When monoclinic C3Ge3PbSi4Sn [Cm, no. 8] is calculated with PET-OMat-S (machine-learned potential) (remark: doubtful: the cell and its end members may not have kept one structure), the ΔE_mix vs. Cm Sn2Si4C3Ge3 and Cm Pb2Si4C3Ge3 is 44.30 meV/atom.